First-principles data

compound & symmetry & system & method & ionization energy [eV] \\
\hline
cadmoindite (CdIn$_{2}$S$_{4}$) & - & (110) face, terminated by half a layer of S, with half a layer of In, half a layer of S and CdInS$_{2}$ beneath, from the bulk band edges & HSE06 & 7.2 \\
monoclinic Ca$_{2}$RhNbO$_{6}$ & P2$_{1}$/c, no. 14 & (001) face, terminated by 2 O, with RhNb beneath, from the bulk band edges & r2SCAN & 5.3 \\
BaTeS3 & Pnma & (001) surface, ending in S over Ba, from the bulk band edges & r²SCAN+rVV10 & 4.9 \\
tetragonal Zn$_{3}$BeS$_{4}$ & I-42m, no. 121 & (001) face, terminated by half a layer of Zn, with 2 S beneath, from the bulk band edges & HSE06 & 6.2 \\
monoclinic Cu2GeS3 & Cc & (010) surface, ending in CuGeS2 over Cu2S2, from the bulk band edges & HSE06 & 5.7 \\
KBiP2S7 & P21/c & (010) surface plane, outermost layer S, subsurface KS, from the bulk band edges & HSE06 & 6.2 \\
monoclinic CaMg$_{5}$Se$_{6}$ & C2/m, no. 12 & (131) face, CaMg$_{5}$Se$_{5}$-terminated, with Se beneath, from the bulk band edges & r2SCAN & 5.2 \\
monoclinic Y$_{7}$ScO$_{12}$ & C2/c, no. 15 & (110) face, YO$_{3}$-terminated, with Y$_{2}$O$_{3}$ beneath, from the bulk band edges & HSE06 & 5.7 \\
hexagonal K$_{6}$Na$_{3}$AlSb$_{4}$ & P6$_{3}$/mmc, no. 194 & (0001) face, terminated by half a layer of K, with Na$_{3}$AlSb$_{3}$ beneath, from the bulk band edges & r²SCAN+rVV10 & 2.7 \\
monoclinic AgInTeS & Cc, no. 9 & (110) face, Ag-terminated, with Te beneath, from the bulk band edges & HSE06 & 5.8 \\
M-type GdTaO4 & C2/c & (11-1) surface, ending in O over Gd, from the bulk band edges & r2SCAN & 5.9 \\
Mg2ZnMoN4 & I-42m & (110) surface, ending in half a plane of Mg over N, from the bulk band edges & HSE06 & 6.2 \\